Simulation summary

Q: What does r2SCAN+rVV10 give for NdSbSc (#139)?
A: The resistivity times mean free path along worst axis is 75.4 ×10⁻¹⁶ Ω m².

Task: estimate the DFT (r2SCAN) result for CuInY4 (#15).
Answer: plasma frequency 2.11 eV, rms Fermi velocity 2.59 ×10⁵ m/s, resistivity times mean free path 31.0 ×10⁻¹⁶ Ω m², lowest plasma frequency 1.67 eV, highest plasma frequency 2.65 eV and resistivity times mean free path along best axis 21.7 ×10⁻¹⁶ Ω m²

Q: What does r2SCAN+rVV10 give for Tl2PbHgBr6 (R3)?
A: The mean Bader charge (Tl) is 0.72 e, the mean Bader charge (Pb) is 1.20 e, the mean Bader charge (Hg) is 0.79 e and the mean Bader charge (Br) is -0.57 e.

Task: estimate the DFT (r2SCAN) result for AcCd (#221).
Answer: formation energy -0.34 eV/atom

Q: What does DFT (r2SCAN) give for GaNbV4 (#65)?
A: The plasma frequency is 2.38 eV, the rms Fermi velocity is 1.96 ×10⁵ m/s, the resistivity times mean free path is 19.1 ×10⁻¹⁶ Ω m², the lowest plasma frequency is 2.15 eV, the highest plasma frequency is 2.52 eV and the resistivity times mean free path along best axis is 16.4 ×10⁻¹⁶ Ω m².

Task: estimate the DFT (r2SCAN) result for RbRh(SO4)2 (C2/m).
Answer: field gradient Vzz (Rb) -4.90 ×10²¹ V/m², field gradient's asymmetry (Rb) 0.47, quadrupole coupling size (Rb) 15.8 MHz, highest NQR line (Rb) 8.20 MHz, field gradient Vzz (Rh) 1.65 ×10²¹ V/m² and field gradient's asymmetry (Rh) 0.46

Task: estimate the DFT (r2SCAN) result for GaNi5Zn4 (#123).
Answer: electrons per atom (filled shells, Ni 3d) 9.0, band centre from the Fermi level (filled shells, Ni 3d) -1.92 eV, electrons per atom (filled shells, Zn 3d) 10, band centre from the Fermi level (filled shells, Zn 3d) -7.48 eV, electrons per atom (filled shells, Ga 4s) 1.1 and band centre from the Fermi level (filled shells, Ga 4s) -7.92 eV

Q: What does DFT (r2SCAN) give for recoil-free γ-ray resonance absorption by iridium-193 in Ca2GaGe3Ir4 (#115)?
A: The mean isomer shift against Ir metal is 0.26 mm/s.